Computed values

Task: estimate the DD-PBE0 on HSE06 geometries result for the Re_Si defect in Si (0 charge state, electron spin 1/2, approximately tetragonal (D_2d) center) (remark: a mean over unlike nuclei or directions).
Answer: total spin population on the Re atoms 0.75 electrons and total spin population on the Si atoms 0.25 electrons